crystal  system  method  remark  result
amorphous SiO2 with 4.1 OH per nm²  reaction pyrrole → NC4H4* + H* (by N-H scission, opening one of the surface's Si-O bonds), 1.45 nm² cell  rev-vdW-DF2//r²SCAN+rVV10  r2SCAN+rVV10 missed its lab check on barriers; one patch of a glass that a learned potential made; the adsorbed and transition states count from slightly different forms of the surface; the slab has a lower form  activation barrier (from the adsorbed state) 2.14 eV
a-Al2O3 slab with 7.2 surface OH per nm²  reaction O-H* + APTES → O-Si(OEt)2(C3H8N)* + EtOH (APTES = (3-aminopropyl)triethoxysilane), 1.11 nm² supercell  optB88-vdW//r²SCAN+rVV10  r2SCAN+rVV10 missed its lab check on barriers; crowded by its periodic images; one patch of a glass that a learned potential made; the slab has a lower form  activation barrier (from the adsorbed state) 1.31 eV; transition-state energy (relative to the separated reactants) -1.18 eV
TiN(111), with a full layer of O in the places of the next N, and H on one O in three, carrying the product of O-H* + RuCp2 → O-Ru(C5H5)* + CpH  reaction Ru(C5H5)* + H2 → RuH(C5H5)* + H* (with that H on an atom that held the fragment), 0.93 nm² supercell  optB88-vdW//r²SCAN+rVV10  not checked against measurements  activation barrier (from the adsorbed state) 0.75 eV; transition-state energy (relative to the separated reactants) 0.61 eV; reaction energy (from the separated reactants to the adsorbed products) 0.53 eV
2×1-reconstructed Si(100) with both atoms of each dimer terminated by one Cl apiece  reaction Cl* + Si2H6 → SiH3* + SiH3Cl, 1.18 nm² supercell  rev-vdW-DF2//r²SCAN+rVV10  r2SCAN+rVV10 missed its lab check on barriers; a higher saddle may lie on the way; a lower, reacted state exists; the saddle covers only part of the step  activation barrier (from the adsorbed state) 2.26 eV
non-crystalline HfSiO4  reaction Hf-O + NH3 → Hf-NH2 + H-O of one molecule with one Hf-O bond, breaking one 1.93 Å bond, chosen for its low saddle-point energy, between an attacked Hf with 6 O ligands and a leaving O linking 2 Hf at an angle of 144°  r²SCAN+rVV10  barely checked against measurements; a learned potential made the glass; other bonds change too; probably about 0.2 eV too low, to judge by coupled cluster on molecules; the search is unsure in glasses with a metal; includes the molecule's move from another atom, where it may react more easily; the attacked bond doesn't fully break  activation barrier (from the molecule's lowest state beside the bond) 0.43 eV
Si0.5Ge0.5(100)-(2×1), with one H on each dimer atom  etch step (*Si)2(*SiH)GeH + HCl(g) → (*Si)(*SiH)GeHCl + *SiH (HCl breaking the Ge-Si back bond), at a site where one Ge atom starts bonded to H at 1.54, Si at 2.40, Si at 2.41, Si at 2.44 Å, 1.22 nm² cell  rev-vdW-DF2//r²SCAN+rVV10  r2SCAN+rVV10 missed its lab check on barriers; a lower path may exist; one random arrangement of the alloy; other bonds change too  activation barrier (from the adsorbed state) 1.65 eV; transition-state energy (relative to the separated reactants) 1.47 eV; reverse barrier (from an intermediate) 0.44 eV; overall barrier (largest rise from any state to a later one) 1.65 eV
Ge(111):H (1 H per top Ge)  etch step (*Ge)3GeF + H2O(g) → (*Ge)2GeF(OH) + *GeH (H2O breaking the Ge-Ge back bond), 1.25 nm² surface cell  r²SCAN+rVV10  this method missed its lab check on barriers  activation barrier (from the adsorbed state) 1.89 eV; transition-state energy (relative to the separated reactants) 1.58 eV; reverse barrier 1.08 eV
otherwise H-passivated 4H-SiC(000-1) surface with bilayer-high steps  reaction Si2H6(g) → SiH3* + SiH3* (dissociative adsorption; SiH3 goes to the C atom and SiH3 to the Si atom) at an atom of a step's edge and a top atom bonded to it (bare Si and bare C), 2.62 nm² surface cell  ωB97M-V//r²SCAN+rVV10  r2SCAN+rVV10 missed its lab check on barriers  activation barrier (from the adsorbed state) 0.02 eV; transition-state energy (relative to the separated reactants) -0.63 eV; overall barrier (largest rise from any state to a later one) 0.02 eV
OH-covered Cu2O(100) (5.6 bridging OH per nm²), a model for native Cu oxide  reaction O-H* + Ru(acac)2(CO)2 → O-Ru(acac)(CO)2* + Hacac (Ru(acac)2(CO)2 = bis(acetylacetonato)dicarbonylruthenium), 1.43 nm² supercell  r²SCAN+rVV10  this method missed its lab check on barriers; a higher saddle may lie on the way; an unconfirmed saddle  activation barrier (from the adsorbed state) 1.20 eV; transition-state energy (relative to the separated reactants) 0.06 eV
m-HfO2(001), clean surface  etch step CF3I(g) → CF3 (on 1 O) + I (on 2 Hf) (CF3I breaking its C-I bond), 1.06 nm² surface cell  HSE06-D3(BJ)//r²SCAN+rVV10  not checked against measurements; the surface is metastable, as it has a lower form  activation barrier (from the adsorbed state) 1.89 eV; transition-state energy (relative to the separated reactants) 1.09 eV; reverse barrier 4.46 eV; overall barrier (largest rise from any state to a later one) 1.89 eV
amorphous Si3N4 with 4.3 NH2 and 4.3 NH per nm²  reaction C4H7O2* + H* → nPrCOOH at a full inhibitor layer of butanoic acid (bound by nPrCOOH + NH2* → C4H7O2* + NH3; 4.3 per nm²), 1.16 nm² cell  HSE06-D3(BJ)//r²SCAN+rVV10  r2SCAN+rVV10 missed its lab check on layers' densities and losses; a higher saddle may lie on the way; its edge-sharing tetrahedra may be unusually reactive; one patch of a glass that a learned potential made; the slab has a lower form  activation barrier 2.72 eV